Simulation summary

Compound; Space group; Case; Method; Result; experiment
LaBiAl2O6; R32; -; r2SCAN; harmonic mean of the directional hole effective masses 1.820 mₑ; -
ordered Ge0.25Si0.75O2; Pmmm; -; GW (G₀W₀@PBEsol); theoretical band gap 6.7 eV; -
cubic BaTiO3; -; Pmmm initial structure; MACE-MPA-0 (machine-learned potential); bulk modulus 172 GPa; bulk modulus 200 GPa (cubic perovskite)
Rb2La2Sb2O; Imm2; -; PBE+D3(BJ); theoretical band gap 0.0 eV; -